crystal; space group; case; functional; remark; result
Ti2HfN3; C2/m, No. 12; -1.5% isotropic strain within the (001) plane; PET-OMat-S (machine-learned potential); -; atomic volume 10.2 Å³/atom
Zr2NiAuIn; Cmmm; +1.2% shear strain between [001] and [010]; PET-OMat-S (machine-learned potential); -; "E(ε) − E(0) 0.526 meV atom⁻¹; shear stress 0.737 GPa"
AgPAsI; Pmm2, No. 25; -; RPBE; -; "N(E) within ~0.2 eV of E_F 0.368 states/eV per atom; Fermi-surface average of v_F 7.126 10⁵ m/s"
Cr2NaS4; P2/m, No. 10; -; DFT (r2SCAN); -; net magnetic moment μ 0.72 μB per atom
YAlO3; Pnma; -; HSE06@PBE; -; calculated band-gap energy 7.66 eV
La2Fe3Ge5; Ibam; -; DFT-PBE; -; formation energy from the elements -0.46 eV per atom
lithium phosphide (Li3P); Fm-3m, No. 225; -; DFT-PBEsol; doubtful; "mean nearest-neighbour distance 2.570 angstrom; ⟨d⟩ from the P site to its 8 NNs 2.570 angstrom"
B6N5Sb; R32, No. 155; -; PBE0@PBE; -; calculated band-gap energy 2.22 eV
1T-vanadium ditelluride; P-3m1, No. 164; -; vdW-DF-cx; -; calculated band-gap energy 0.00 eV
Zr2S3Se; -; two-dimensional crystal; DFT (r2SCAN); -; conduction band minimum below the vacuum level 5.30 eV
γ-Si3N4; Fd-3m; +1% biaxial strain in the (001) plane, other dimensions held; GFN1-xTB (tight binding); -; "E(ε) − E(0) 3.285 meV atom⁻¹; mean in-plane stress σ_∥ (positive = tensile) 5.697 GPa"
CuNiPtMo9; P4mm, No. 99; +0.8% isotropic strain within the (001) plane; MACE-MPA-0 (machine-learned potential); -; "E(ε) − E(0) 0.794 meV atom⁻¹; mean in-plane stress σ_∥ (positive = tensile) 1.006 GPa"